Simulation summary

Ta2Co on AlN(0001) by r2SCAN with HSE06 band edges (remark: this method failed its lab check) -> electron barrier 2.71 eV, hole barrier 2.90 eV
Mo(110) on MgCO3(10−14) (calcite structure) by r2SCAN+rVV10 with HSE06 band edges -> electron barrier 2.27 eV
monolayer PdS2/Al(110) by r2SCAN+rVV10 with HSE06 band edges (remark: this method failed a lab check: a barrier's change between two contacts, against spectra) -> electron barrier 0.57 eV, hole barrier 1.667 eV
3C-SiC(110) contacted by ScPt3 by r2SCAN with HSE06 band edges (remark: this method failed its lab check) -> electron barrier 0.51 eV, hole barrier 1.71 eV
Ga2AsP(001) contacted by TaRu by r2SCAN with HSE06 band edges (remark: this method failed its lab check) -> electron barrier 1.16 eV, hole barrier 0.65 eV
c-BN(110) contacted by HfSi2 by r2SCAN with HSE06 band edges (remark: this method failed its lab check) -> electron barrier 2.63 eV, hole barrier 3.15 eV
VPt on AlGaN2(0001) by r2SCAN with HSE06 band edges (remark: this method failed its lab check) -> electron barrier 1.94 eV, hole barrier 2.25 eV
a-Ho0.7Ta0.3O1.8/4H-SiC interface by r2SCAN with hybrid band edges (remark: a learned potential made the glass; this method failed a lab check: barrier for electrons; 4f levels left out) -> electron barrier 0.417 eV
film of TiSi2(001) (Fddd) on LaOF(101) by r2SCAN+rVV10 with HSE06 band edges (remark: this method failed a lab check: a barrier's change between two metals on one substrate) -> electron barrier 2.76 eV, hole barrier 3.63 eV
film of Ag(100) on BaO(100) by r2SCAN+rVV10 with HSE06 band edges (remark: this method failed a lab check: a barrier's change between two metals on one substrate) -> electron barrier 1.45 eV, hole barrier 1.77 eV
film of Ti2AlC(0001) on MoO3(100) by r2SCAN+rVV10 with HSE06 band edges (remark: this method failed a lab check: a barrier's change between two metals on one substrate) -> electron barrier 0.19 eV, hole barrier 3.02 eV
GdB2 on BP(001) by r2SCAN with HSE06 band edges (remark: this method failed its lab check; 4f levels left out) -> electron barrier 1.23 eV, hole barrier 0.71 eV